compound & space group & functional & incompressibility [GPa] \\
\hline
MgCrSF₅ & P1̄ & r2SCAN+U & 53 \\
Al3BC & P63/mmc & r²SCAN & 153 \\
TiNb₃(PO₄)₆ & P1 & r2SCAN+U & 73 \\
Ta3Cr8Ga & P3m1 & r²SCAN & 244 \\